Calculations on SrEu2PdO5 in No. 127 with r2SCAN meta-GGA yield a net moment of 1.3 μB/atom.
Calculations on Nb12IrAu3 in Pmmm with r2SCAN meta-GGA yield an interband ε2 (0.5 eV) of 135, an interband ε2 (0.75 eV) of 89, an interband ε2 (1 eV) of 64, an interband ε2 (1.25 eV) of 49, an interband ε2 (1.5 eV) of 43 and an interband ε2 (2 eV) of 33.
With r2SCAN meta-GGA, we obtain for YCoZn in No. 12 a log moment slope with log volume of 1.29 and a hydrostatic bulk modulus of 84.2 GPa.
Calculations on HfTaB4 in No. 71 with r2SCAN meta-GGA yield an interband ε2 (3 eV) of 10 and an interband ε2 (5 eV) of 9.5.
Calculations on Y3Pt5Cu2 in No. 127 with r2SCAN meta-GGA yield an energy of formation of -1.0 eV/atom.
With r2SCAN meta-GGA, we obtain for CeMgS3 in No. 11 a field gradient Vzz (Mg) of -0.71 ×10²¹ V/m², a field gradient's asymmetry (Mg) of 0.23, a quadrupole coupling size (Mg) of 3.40 MHz and a highest NQR line (Mg) of 1.01 MHz.
With r2SCAN + spin-orbit coupling, we obtain for GeTa(PO4)3 in No. 161 a valence spin splitting of 0.00 meV and a conduction spin splitting of 0.00 meV.
With r2SCAN+rVV10 shifted to the HSE06 gap, we obtain for AcOAt in No. 129 a refractive index at long wavelengths of 2.20, an electronic permittivity of 4.82, a refractive index at 589 nm of 2.27, a birefringence at long wavelengths of 0.065, a birefringence at 589 nm of 0.076 and a Abbe number of 21.